Computed values

- Cu2GaTi in Fm-3m, #225: r2SCANh theoretical E_gap 0.00 eV